Calculated properties

copper (No. 225), Mo_Cu-N_i pair, 108-site cell, d$_{pair}$ = 4.10 Å, 1 host neighbor in common, CN(N–Cu) = 6 by DFT (r2SCAN) -> excess relaxation volume of the pair over the two separated defects combined 0.0 Å^3, largest displacement among the host lattice atoms 0.17 Å, Mo Bader charge 0.55 e, d$_{min}$(Mo-Cu) 2.53 Å, displacement of Mo from the ideal lattice site 0.05 Å, N Bader charge -1.21 e